crystal  symmetry  theory  Bader partial charge averaged over V sites [e]  Bader partial charge averaged over Cr sites [e]  Bader partial charge averaged over Ir sites [e]
Ir2CrV  P4/mmm, no. 123  r²SCAN  1.26  0.92  -1.09